With DFT (PBEsol), we obtain for O at the asymmetric 35.4° grain boundary (1 -4 1)/(-11 -4 5) (Σ27) in fcc Cu (lowest arrangement found, 9.83 solute atoms per nm²) (remark: not checked against measurements; the solute changed the boundary's structure; a lower structure may exist) a segregation energy from its most stable site in bulk Cu (negative if bound) (mean per solute atom) of -1.32 eV.

With r2SCAN+rVV10, we obtain for ZB Ga0.75Sc0.25N containing 25% aluminum (cation basis) (stress-free, Ga24Sc12Al12N48 SQS supercell, one configuration) a lattice constant a of 4.552 Å.

Calculations on Ca on Si's site in 4H-SiC (P63mc) (4H polytype, quasi-cubic (k) Si site, charge -2, no free-carrier scattering, 1e20 defects/cm³) with HSE06 (partly with r2SCAN force constants) + T-matrix and Boltzmann transport (remark: the same calculation in r2SCAN missed its lab check on dopants that give free carriers; the defect's scattering is probably a little low; from a small supercell, whose images affect the defect strongly) yield a lattice thermal conductivity at 300 K (perpendicular to c) of 202 W/(m K) and a lattice thermal conductivity at 300 K (along c) of 172 W/(m K).

Calculations on an H atom (of a hydroxyl; nearest O at 0.996 and 1.67 Å; its O has Ga at 1.86 Å (which has 4 O), Ga at 1.92 Å (6 O)) at interstitial H (charge +1; as a hydroxyl; nearest metals Ga at 2.3 Å, Ga at 2.4 Å, Ga at 2.6 Å, Zn at 2.7 Å and In at 2.7 Å) in amorphous indium gallium zinc oxide with an atomic ratio of In:Ga:Zn = 2:2:1 with DFT (r2SCAN) (remark: such values missed their lab check, which had only other elements; a learned potential made the glass) yield a quadrupole coupling C_Q of ²H of 0.197 MHz and a field-gradient asymmetry η of 0.10.

Calculations on the reaction MoOCl4 → MoOCl3* + Cl* at a full inhibitor layer of butanal (bound by butanal → C4H7O* + ½ H2; 5.6 per nm²), less one molecule per cell, on pristine (100) surface of TiN (lateral cell area 1.78 nm², under 10 Pa of gas) with transition-state theory on rev-vdW-DF2//r2SCAN+rVV10 (remark: not checked against measurements; from a constrained structure, not a true saddle; its electronic state is in doubt; other bonds change too; the adsorbed precursor is ionized, so this holds only at about one per cell; with estimated vibrations) yield a log10 of the net rate per site in s⁻¹, ignoring competing reactions (250 °C) of 4.2, a log10 of the net rate per site in s⁻¹, ignoring competing reactions (400 °C) of 2.7 and a log10 of the net rate per site in s⁻¹, ignoring competing reactions (550 °C) of -0.4.

Calculations on the gas-phase reaction SiH2F2 → SiHF + HF with PBE0-D3(BJ) (remark: not checked against measurements) yield a reaction enthalpy at 298 K of 340.0 kJ/mol and a reaction entropy at 298 K and 1 bar of 150 J/(mol K).

With r2SCAN+rVV10, we obtain for ZB GaN containing 25% scandium (cation basis) (stress-free, Ga36Sc12N48 SQS supercell, one configuration) an effective coordination number of Ga of 4.0, a mean bond length of Ga of 1.958 Å, an effective coordination number of Sc of 4.0, a mean bond length of Sc of 2.069 Å, an effective coordination number of N of 3.9 and a mean bond length of N of 1.980 Å.

With HSE06 on r2SCAN+rVV10 geometries, we obtain for a free-standing (001) film of 6 cation layers cut from polar orthorhombic (Pca21) Hf0.5Zr0.5O2 (polar axis c, Hf and Zr in alternate planes, 1×2 cell, with 1 × (O²⁻ added on the positive face and O²⁻ taken off on the negative face) per 53 Å² cell) (remark: not checked against measurements; it may have no barrier to the lower form; only metastable; the k-mesh can miss a band edge) an ionisation energy (polarization's positive face) of 8.17 eV, an ionisation energy (polarization's negative face) of 8.78 eV, an electron affinity (polarization's positive face) of 3.21 eV, an electron affinity (polarization's negative face) of 3.83 eV and a calculated band gap (counting any surface states) of 5.0 eV.

Calculations on the gas-phase silylation reaction RuCl4 + Si2H6 → Ru(SiH3)Cl3 + SiH3Cl with ωB97X-D3(BJ) yield a Si-Cl distance (new bond in the second product) of 2.05 Å, a Si-Cl Mayer bond order (new bond in the second product) of 1.13 and a Hirshfeld charge on the Si in the second product of 0.34 e.

With DFT-LDA, we obtain for a 4-layer MoSe2 nanosheet with AbA–BcB–AbA–BcB interlayer registry (stacking order: bottom → top, anions: uppercase, doping: symmetric dual gate, carrier temperature: 300 K, geometry: fixed, step: top vacuum − bottom vacuum, each extrapolated to midway between the outermost atoms) (remark: the same calculation in r2SCAN+rVV10 missed its lab check) an electrostatic potential step with 3×10¹³ holes per cm² of -72.1 mV, an electrostatic potential step with 1×10¹³ holes per cm² of -77.7 mV, an electrostatic potential step with 0.3×10¹³ holes per cm² of -73.7 mV, an electrostatic potential step with no carriers of -70.2 mV, an electrostatic potential step with 0.3×10¹³ electrons per cm² of -70.8 mV and an electrostatic potential step with 1×10¹³ electrons per cm² of -69.3 mV.

Calculations on orthorhombic V2B3 (Cmcm, #63) (crystal structure from r2SCAN, cell edges c, a, b in order of increasing length) with LAK + Boltzmann transport with a constant mean free path (remark: not checked against measurements) yield a transverse orbital magnetoresistance Δρ/ρ (averaged over three axes, with field times mean free path at 100 T nm) of 2.0 %, a transverse orbital magnetoresistance Δρ/ρ (averaged over three axes, with field times mean free path at 1000 T nm) of 46 %, a longitudinal orbital magnetoresistance Δρ/ρ (averaged over three axes, with field times mean free path at 100 T nm) of 1.2 % and a longitudinal orbital magnetoresistance Δρ/ρ (averaged over three axes, with field times mean free path at 1000 T nm) of 19 %.

Calculations on the surface reaction CHCCCH2CHC_ads → CHCCCHCHC_ads + H_ads on single-crystal Rh(211) with r2SCAN+rVV10//rev-vdW-DF2 (remark: the same calculation in rev-vdW-DF2 missed its lab check; the slab's lower magnetic state isn't used) yield an activation barrier from the adsorbed reactant of 0.98 eV.

With DFT (r2SCAN), we obtain for P interstitial migration in tetragonal TiAl (P4/mmm, #123) (remark: not checked against measurements; run without spin, though r2SCAN would give the crystal moments) a migration barrier for diffusion in three dimensions (without zero-point energy) of 1.73 eV and a migration barrier for diffusion in three dimensions (with zero-point energy) of 1.70 eV.

Calculations on the gas-phase dissociation WCl5(OMe2) → WCl5 + Me2O with PBE0-D3(BJ)//ωB97X-D3(BJ) (remark: not checked against measurements) yield a bond dissociation energy at 0 K of 0.76 eV.

Calculations on the CH3C(CH2)CH3* + O* → CH3C(CH2)CH2* + OH* step on the (321) surface of Mo with harmonic transition-state theory on r2SCAN+rVV10//rev-vdW-DF2 (remark: the same calculation in rev-vdW-DF2 missed its lab check on barriers) yield a log10 of the forward rate constant in s⁻¹ (200 °C, per site at unit coverages) of 1.0, a log10 of the forward rate constant in s⁻¹ (300 °C, per site at unit coverages) of 2.9, a log10 of the forward rate constant in s⁻¹ (400 °C, per site at unit coverages) of 4.3 and a log10 of the backward rate constant in s⁻¹ (300 °C, per site at unit coverages) of 1.2.

With scalar-relativistic r2SCAN, we obtain for the Fe–Kr pair (neutral atoms, isolated) (lowest-lying state found, unrestricted orbitals) a net number of unpaired spins (0.25 Å apart) of 0.00, a net number of unpaired spins (0.3 Å apart) of 0.00, a net number of unpaired spins (0.35 Å apart) of 2, a net number of unpaired spins (0.4 Å apart) of 4, a net number of unpaired spins (0.45 Å apart) of 4 and a net number of unpaired spins (0.5 Å apart) of 0.00.

Calculations on the gas-phase dissociation Ru(dmbd)(CO)3⁺ → Ru(dmbd)(CO)2 + CO⁺ (dmbd: 2,3-dimethylbutadiene) with ωB97M-V//ωB97X-D3(BJ) (remark: not checked against measurements) yield a dissociation energy at 0 K of 8.54 eV.

Calculations on NH adsorbed on α-quartz SiO2(0001) with 9.7 geminal silanols per nm² (coverage 0.70 per nm², reacted: NOH2 (with OH from the surface, on Si)) with rev-vdW-DF2//r2SCAN+rVV10 (remark: the same calculation in r2SCAN+rVV10 missed its lab check; other products may be lower) yield a reactive adsorption energy from the gas (negative if exothermic) of -1.61 eV.

With r2SCAN ΔSCF on r2SCAN+rVV10 geometries, we obtain for a surface Zn atom (bonded to 3 O and 2 F; 1.1 Å below the surface's top heavy atom; one of 6 alike) of fluorinated wurtzite ZnO(0001), with 5.6 bridging F per nm² (remark: its lab check passed, but had no case like this; the slab has an unscreened polarization field; the slab's own field lowers the top's lines by roughly 0.2 eV against the substrate's) a core-level Zn 2p3/2 binding-energy shift (relative to the substrate's own line) of 0.50 eV and an initial-state part of the Zn 2p3/2 shift (relative to the substrate's own line) of -0.03 eV.

With hybrid DFT (HSE06), we obtain for Ge on Si's site next to a vacancy of N in β-Si3N4 (P63/m) (on the N site with 3 Si neighbours at a mean 1.73 Å, net spin 0 μB at charge +1 and 1 μB at charge 0, in a metastable form at charge +1) (remark: such barriers missed their lab check, and real ones can be far lower) a Marcus capture barrier (electron capture at charge +1) of 1.16 eV, a classical capture barrier from the configuration-coordinate curves (hole capture at charge 0) of 0.80 eV and a Marcus capture barrier (hole capture at charge 0) of 0.61 eV.

Calculations on gaseous C7F8⁺ (doublet, cation of: octafluorotoluene) with ωB97X-D3(BJ) yield a zero-point energy of 1.768 eV.

Calculations on an adlayer of Cp on Si-terminated CoSi2(111) (1.12 nm² cell) with r2SCAN+rVV10//rev-vdW-DF2 (remark: not checked against measurements; the surface itself rearranges; the thin slab's top layer has slid) yield a mean formation energy per adsorbate (3.6 per nm², against CH4(g) and H2(g)) of 6.15 eV and a mean formation energy per adsorbate (5.4 per nm², against CH4(g) and H2(g)) of 6.61 eV.

With rev-vdW-DF2//r2SCAN+rVV10, we obtain for EtOH adsorbed on a free sheet of graphene (coverage 0.77 per nm², intact) an adsorption energy (negative if bound) of -0.26 eV.

Calculations on the band of the bend of GeH bonded to Ge and two Si (2 modes per cell) at the reacting site after the step SnH4(g) → SnH3* + H* (at the two atoms of one dimer (bare Ge and bare Ge)) on otherwise H-passivated Si(001)-(2×1) surface (cell covering 2.4 square nanometres) with DFT (PBEsol) (remark: not checked against measurements; the product may have lower forms; rough, from few k-points) yield an infrared intensity (per cell, summed over both in-plane directions) of 650 km/mol.